compound; symmetry; functional; result
Sc₄GaCBi; Cmcm; r2SCAN; "absorption cross section per unit volume of a small sphere in water from 400 to 700 nm 14 μm²/μm³; absorption cross section per unit volume of a small sphere in water from 700 to 1350 nm 4.6 μm²/μm³"
RbNa₂Fe₃(P₂O₇)₂Cl; C2/c; HSE06; computed bandgap energy 4.20 eV
magnesium indium iodide (Mg₃In₂I₈); C2/m; r2SCAN+rVV10; "computed Eg^dir 2.45 eV; computed energy gap including spin-orbit interaction 2.31 eV"
C₈H₁₀BrN₃O₂; Cc; r2SCAN+rVV10; C46 0.4 GPa
V11Cr; Cmmm; r2SCAN; ΔHf 0.01 eV per atom
chenite Pb₄Cu(SO₄)₂(OH)₆; -; r2SCAN+U; μ0M 0.035 T
CrGeRuO₆; P4₂nm; r2SCAN+U shifted to the HSE06 gap; "computed E_onset − Eg 0.02 eV; E_onset (direct absorption, α = 10/μm) 1.71 eV; direct optical absorption coefficient α at λ = 589 nm 11 per μm; photovoltaic efficiency limit of a 0.5 μm film from direct optical transitions 32.3 %"
rubidium mercury tin selenide (Rb₂HgSnSe₄); I4̄2m; r2SCAN+rVV10; splitting of the top two valence bands 0.00 eV
barium nickel iridium oxide (BaNiIrO₆); P312; r2SCAN+U; average spin moment ms per Ir site including the moments it induces 3 μB
strontium bismuth titanium oxide (SrBi₁₅Ti₁₂O₄₈); P1; r2SCAN; "electron effective mass me* at 4° to [11̄0] 1.7 m_0; me* at 23° from a 5.1 m_0"
Nb₃Cr₂Ru intermetallic; P4/mmm; r2SCAN; Cr local moment 0.81 μB
rubidium magnesium indium chloride (Rb₂Mg₂InCl₇); I4/mmm; r2SCAN+rVV10; "mean Bader charge on rubidium atoms 0.87 e; mean Bader charge on magnesium atoms 1.74 e; mean Bader charge on indium atoms 0.84 e; mean Bader charge on chlorine atoms -0.87 e"